Calculated properties

crystal; symmetry; case; theory; remark; isotropic ⁷³Ge hyperfine constant [MHz]; ⁷³Ge anisotropic hf coupling A_aniso (A∥ = A_iso + 2A_aniso) [MHz]
argutite (GeO₂); -; Hg_{Ge} defect, charge 0, spin 1, about D2h symmetry, nucleus: Ge with 6 O at 1.87 to 1.89 Å, 3.47 Å from the atom with the most spin, mean of 4 alike; r2SCAN on HSE06 geometries; the isotropic part lacks core polarization; 1.45; -0.07
α-Ge; -; As_{Ge}–V_{Ge} pair, at the measured lattice, charge 0, spin 1/2, about Cs symmetry, nucleus: Ge with 3 Ge at 2.47 to 2.48 Å, with the most spin; HSE06 hybrid DFT; "probably depends on the cell's size; sensitive to the k-mesh; rough, as it's sensitive to the k-mesh; the isotropic part lacks core polarization"; -174; -14.6
zinc-blende SiGe; F-43m; Ag on Si's site, an ordered alloy, charge -1, spin 1, about C3v symmetry, nucleus: Ge with 4 Si at 2.39 to 2.40 Å, 6.12 Å from the atom with the most spin, mean of 3 alike; PBEsol on HSE06 geometries; "the ground state is unsure; the isotropic part lacks core polarization"; -3.29; -0.61